First-principles data

NbRu(111)/YGa<sub>2</sub>(10-11)
functional: r2SCAN+rVV10
interfacial work of separation: 3.58 J/m2
shortest nearest-neighbor distance across the interface: 2.42 angstrom
Φ(NbRu) − Φ(YGa<sub>2</sub>): 0.21 eV

AlInP<sub>2</sub>(112) [zincblende (110)]/hexagonal MoS<sub>2</sub>(0001)
functional: r2SCAN+rVV10
interfacial work of separation: 0.27 J/m2
shortest nearest-neighbor distance across the interface: 3.28 angstrom
interfacial dipole shift: -0.05 eV